Within r2SCAN meta-GGA, a pair made of C on a lattice site and Bi on a lattice site in Si (charge +1) (remark: such values missed their lab check; one k-point can split like atoms by about 0.3 eV; the frozen core may make Si's shifts 10 to 20% too large) is found to have an initial-state Si 2p core-level binding-energy shift relative to the perfect crystal, averaged over 3 atoms 2.6 Å from the defect center of 0.86 eV, an initial-state Si 2p core-level binding-energy shift relative to the perfect crystal, averaged over 3 atoms 3.3 Å from the defect center of 0.63 eV, an initial-state Si 2p core-level binding-energy shift relative to the perfect crystal, averaged over 5 atoms 3.9 Å from the defect center of 0.33 eV, an initial-state Si 2p core-level binding-energy shift relative to the perfect crystal, averaged over 3 atoms 4.6 Å from the defect center of 0.20 eV and an initial-state Si 2p core-level binding-energy shift relative to the perfect crystal, averaged over 2 atoms 5.1 Å from the defect center of 0.35 eV.